PBEsol ΔSCF on r2SCAN+rVV10 geometries run on amorphous Al2O3 with 7.2 F per nm², surface Al atom (bonded to F and 4 O, and to F of the adsorbate; 1.8 Å below the adsorbate-free surface's top heavy atom) beside intact adsorbed MoF6, coverage 0.90 per nm² (remark: its lab check passed, but had no case like this; one small patch, and a learned potential made the glass; the surface is metastable, as it has a lower form; at best metastable, as a reacted form is lower) finished: ΔEB(Al 2p3/2) relative to the substrate line = 0.76 eV
r2SCAN ΔSCF on r2SCAN+rVV10 geometries run on AlN(10-10) with coadsorbed NH2 and H, one on each first-layer Al and N atom, respectively, Al atom (in C4H10Al; bonded to 2 C, and to 2 N of the surface) of the adsorbed product of the step N-H* + AlEt3 → N-AlEt2* + C2H6, adsorbate coverage of 1.08 per nm² (remark: its lab check passed, but had no case like this; the product may have lower forms) finished: ΔEB(Al 2p3/2) relative to the substrate line = -0.35 eV, ΔBE_initial(Al 2p3/2) vs. substrate peak = -0.57 eV, Al 2p3/2 XPS shift due to final-state effects, measured from the substrate's own peak = 0.22 eV
RPBE ΔSCF on r2SCAN+rVV10 geometries run on clean (110)-oriented RuAl surface, surface Al atom (bonded to 6 Ru and 4 Al, and to Al of the adsorbate; 0.1 Å below the adsorbate-free surface's top heavy atom) beside intact adsorbed AlMeCl2, adsorbate coverage of 1.00 per nm² (remark: its lab check passed, but had no case like this; at best metastable, as a reacted form is lower) finished: ΔEB(Al 2p3/2) relative to the substrate line = 0.14 eV
PBEsol ΔSCF on r2SCAN+rVV10 geometries run on a-SiO2 functionalized with OH at 4.1 groups/nm², Al atom (bonded to 2 C and Cl, and to O of the surface) of intact adsorbed AlMe2Cl, adsorbate coverage of 0.69 per nm² (remark: not checked against measurements; one small patch, and a learned potential made the glass; the surface is metastable, as it has a lower form) finished: Al 2p3/2 binding energy shift relative to Al bonded to 2 C and Cl in gas-phase AlMe2Cl = -1.65 eV
RPBE ΔSCF on r2SCAN+rVV10 geometries run on TiN(111), with a full layer of O in the places of the next N, and H on one O in three, Al atom (bonded to 3 Cl, and to O of the surface) of intact adsorbed AlCl3, coverage 1.08 per nm² (remark: not checked against measurements; an idealized termination) finished: shift in Al 2p3/2 core ionisation energy (binding energy plus adsorbate-free surface work function) relative to aluminum attached to 3 Cl in AlCl3 gas = -3.87 eV
r2SCAN ΔSCF on r2SCAN+rVV10 geometries run on clean Rh(111) surface, Al atom (bonded to H and 2 C, and to 3 Rh of the surface) of intact adsorbed AlHMe2, adsorbate coverage of 1.01 per nm² (remark: not checked against measurements; at best metastable, as a reacted form is lower) finished: core-level Al 2p3/2 binding-energy shift (relative to Al bonded to H and 2 C in gaseous AlHMe2, after adding the adsorbate-free surface's work function) = -1.86 eV, initial-state part of the Al 2p3/2 shift (relative to Al bonded to H and 2 C in gaseous AlHMe2, after adding the adsorbate-free surface's work function) = 1.34 eV, final-state (screening) part of the Al 2p3/2 shift (relative to Al bonded to H and 2 C in gaseous AlHMe2, after adding the adsorbate-free surface's work function) = -3.20 eV
PBEsol ΔSCF on r2SCAN+rVV10 geometries run on H-covered Si(100)-p(2×1) with all dimers doubly occupied (one H per dimer Si), Al atom (in C5H13AlO; bonded to O and 2 C, and to Si of the surface) of reacted AlMe2(OiPr) (inserted into a surface Si-Si bond), adsorbate coverage of 0.85 per nm² (remark: not checked against measurements; other products may be lower) finished: Al 2p3/2 core-level shift relative to Al bonded to O and 2 C in gas-phase AlMe2(OiPr) = -2.03 eV
PBEsol ΔSCF on r2SCAN+rVV10 geometries run on clean (110)-oriented NiAl surface, surface Al atom (bonded to 6 Ni and Al, and to 2 F of the adsorbate; 0.3 Å above the adsorbate-free surface's top heavy atom) beside reacted SF4 (split into S (on Al and Ni), 2 × F (on Al and Ni) and 2 × F (on Al)), adsorbate coverage of 1.08 per nm² (remark: its lab check passed, but had no case like this; other products may be lower) finished: ΔEB(Al 2p3/2) relative to the substrate line = 0.89 eV
RPBE ΔSCF on r2SCAN+rVV10 geometries run on clean Si-Co-Si trilayer-terminated CoSi2(111), Al atom (bonded to 3 C, and to Si and Co of the surface) of intact adsorbed AlMe3, adsorbate coverage of 0.91 per nm² (remark: not checked against measurements; at best metastable, as a reacted form is lower) finished: core-level Al 2p3/2 binding-energy shift (relative to Al bonded to 3 C in gaseous AlMe3, after adding the adsorbate-free surface's work function) = -1.65 eV
r2SCAN ΔSCF on r2SCAN+rVV10 geometries run on NH2/NH-terminated β-Si3N4(0001) with 6.0 NH2 nm⁻² and 6.0 NH nm⁻², Al atom (in C3H9AlNO; bonded to O and N, and to 3 N of the surface) of the adsorbed product of the step N-AlMe(OiPr)* + NH3 → N-Al(NH2)(OiPr)* + CH4 (earlier: AlMe2(OiPr) monomer binds at N-H and loses Me as CH4), adsorbate coverage of 0.67 per nm² (remark: not checked against measurements; the product may have lower forms) finished: Al 2p3/2 core-level shift relative to Al bonded to O and 2 C in gas-phase AlMe2(OiPr) = -1.96 eV, initial-state part of the Al 2p3/2 shift (relative to Al bonded to O and 2 C in gaseous AlMe2(OiPr)) = -0.64 eV, final-state (screening) part of the Al 2p3/2 shift (relative to Al bonded to O and 2 C in gaseous AlMe2(OiPr)) = -1.32 eV